Computed values

With PET-OMat-S (machine-learned potential), we obtain for ZrMnZn₄ (F4̄3m) an arithmetic mean of the Voigt and Reuss shear moduli of 47.49 GPa, an E_VRH of 119.2 GPa, an elastic stiffness coefficient c11 of 137.2 GPa, an elastic stiffness coefficient c12 of 53.33 GPa, an elastic stiffness coefficient c44 of 51.60 GPa and a Poisson's ratio (Hill) of 0.256.
With PBEsol, we obtain for ScTiCu₄Al₂ (I4₁/amd) a formation energy from the elements of -0.39 eV/atom.
Calculations on a thin film exposing the (0001) face of CaY₃ (~11 Å slab cut parallel to {0001} of the hexagonal parent structure, with La occupying the outermost Ca sites) with HSE06 yield a computed bandgap of 0.00 eV.
Calculations on Cd₂Zn₄S₃Se₃ (Cm) with v2-sregTM yield a directionally averaged hole effective mass (harmonic mean) of 0.329 m_0 and a median ħω of optical transitions of 5.767 eV.
With PBEsol, we obtain for BaCaSn (Pnma) a computed bandgap of 0.21 eV.
Calculations on Ti₃Pd₃Ge₂Si (101̄0) (P6̄2m) (film 5.7 angstroms in thickness) with HSE06 (remark: doubtful: it includes the strain energy of another functional's geometry) yield an E_surf of 2.12 J m⁻².
With optPBE-vdW, we obtain for a neutral missing silicon atom (v_Si) (next to 4 Si) in a sheet of Si₂Se (supercell size: 24 atoms) (remark: doubtful) an EA of 4.72 eV.
With HSE06, we obtain for the (110) surface of Al2SiS (I-42d) (3.9 Å film) an average distance from each atom to its closest neighbor of 2.320 Å, a geometric slab thickness excluding atomic radii of 2.984 Å and a separation of the closest pair of atoms of 2.263 Å.
With r2SCAN, we obtain for Cr substituting for Mo in Ti3Mo2Ni (P4/mmm) (1 in 8) a unit-cell parameter a of 3.123 Å, a unit cell dimension c of 9.176 Å, a mean distance between the dopant and its 14 nearest neighbours of 2.879 Å and a volume change per atom of -0.215 %.
With DSH, we obtain for a cadmium dopant on a calcium site (Cd_Ca) in ordered Sr₀.₇₅Ca₀.₂₅O (Cmmm) (1 in every 4 substituted) a computed largest energy gap near the Fermi level of 6.132 eV and a computed HOMO-LUMO gap of 6.132 eV.
Calculations on CoCr2Se4 (C2/m) with r2SCAN yield a net spin moment of 1.02 μ_B/atom.
With r2SCAN, we obtain for Rh₂Pt₅ (100) (C2/m) (film 8.6 angstroms in thickness) an average distance from each atom to its closest neighbor of 2.659 Å, a geometric slab thickness excluding atomic radii of 7.645 Å and a separation of the closest pair of atoms of 2.598 Å.
With r2SCAN, we obtain for BaMgSe₂O₈ (R3̄) a B0 of 52 GPa.
With r2SCAN+SOC, we obtain for BaPdSn₃ (100) (I4mm) (film 9.8 angstroms in thickness) (remark: doubtful: it includes the strain energy of another functional's geometry) an E_surf of 0.63 J m⁻².
Calculations on spinel zinc gallate with DSH yield a computed largest energy gap near the Fermi level of 5.780 eV and a computed HOMO-LUMO gap of 5.780 eV.
Calculations on a neutral boron interstitial defect (Bᵢ) in LaPtAs (P6₃/mmc) (24-atom supercell, referenced to the pure elements) with PBEsol yield an E_f of 1.96 eV.
With PBE0, we obtain for a phosphorus dopant on an oxygen site (P_O) (site 3 of 5) in MgCrO₄ (magnesium chromate) (C2/m) (1 in every 32 substituted) a computed largest energy gap near the Fermi level of 2.818 eV, a computed HOMO-LUMO gap of 2.818 eV, a total magnetization of the cell of 3 μ_B and a maximum local spin moment of 1.000 μ_B.
With r2SCAN, we obtain for a neutral native manganese interstitial (Mnᵢ) in CsLiMnTe₂ (I4̄m2) (supercell size: 45 atoms) (remark: not the ground state) a greatest distance moved by any host atom of 3.018 Å.
With PBEsol+DMFT, we obtain for Ni2Al3 (I4/mmm) a largest persistent d-electron local moment in the paramagnet of 0.033 μ_B, a largest instantaneous d-shell moment m_inst of 0.928 μ_B and a mass enhancement m*/m of 1.105.
Calculations on a (110) film of LaSb (about 15 Å thick, with Gd for the outermost La) with HSE06 yield a workfunction of 3.74 eV.
With r2SCAN+D3(BJ), we obtain for a calcium dopant on a tin site (Ca_Sn) in Cd₂SnO₄ (cadmium stannate) (Pbam) (1 in every 4 substituted) a computed largest energy gap near the Fermi level of 1.220 eV and a computed HOMO-LUMO gap of 0.000 eV.
With r2SCAN, we obtain for a chlorine dopant on a selenium site (Cl_Se) in NaSe (sodium diselenide) (P6₃/mmc) (1 in every 16 substituted) a ΔE_sub of -0.97 eV.
With r2SCAN, we obtain for ordered Ge₀.₇₅Si₀.₂₅O₂ (P2/m) a formation energy from the elements of -2.06 eV/atom.
With LDA, we obtain for a thin film exposing the (001) face of Ta₂Rh₂In (thickness ≈ 8 Å, indices referred to the ordered cell) a workfunction of 3.99 eV.
With r2SCAN, we obtain for Fe₅Pt₄Pd (110) (P2/m) (film 9.2 angstroms in thickness) (remark: doubtful: the cells may differ in a second way, such as a distortion that only some of them made, so their differences needn't come from the stated change) a density of electronic states g(E) within roughly 0.2 eV on either side of the Fermi level of 0.561 states/eV per atom, a DOS spin polarization near EF of -58.71 % and a maximum local spin moment of 3.511 μ_B.
With HSE06, we obtain for a (100) film of BaAg3In (about 8 Å thick, with Cu for the outermost Ag) a density of electronic states g(E) within roughly 0.2 eV on either side of the Fermi level of 0.438 states/eV per atom.
Calculations on a two-dimensional structure of Zr₂TaSnSe₈ (Pm) (N = 2 layers) with rVV10 yield a density of electronic states g(E) within roughly 0.2 eV on either side of the Fermi level of 0.272 states/eV per atom.
With r2SCAN, we obtain for Bi substituting for As in SC16 GaAs (Pa-3) (1 in 16) a unit-cell parameter a of 7.015 Å, a mean distance between the dopant and its 4 nearest neighbours of 2.704 Å and a volume change per atom of 2.227 %.
Calculations on a selenium dopant on a tellurium site (Se_Te) in KMgTlSiTe₄ (I222) (1 in every 16 substituted) with r2SCAN+D3(BJ)-ATM (remark: doubtful: it includes the strain energy of another functional's geometry) yield a ΔE_sub of -0.55 eV.
Calculations on CaAg₂In (101̄0) (P6₃/mmc) (film 8.2 angstroms in thickness) with SOGGA yield a density of electronic states g(E) within roughly 0.2 eV on either side of the Fermi level of 0.593 states/eV per atom.
With WC, we obtain for HgMg2S2Se (Cm) a V/N of 25.1 A^3/atom.
With PBEsol, we obtain for HfPd₂Si₂ (I4/mmm) (remark: doubtful: the cell is unstable against strain in DFT) an elastic stiffness coefficient c11 of 157.5 GPa, an elastic stiffness coefficient c12 of 209.1 GPa, an elastic stiffness coefficient c13 of 159.1 GPa, an elastic stiffness coefficient c33 of 286.1 GPa and an elastic stiffness coefficient c44 of 60.38 GPa.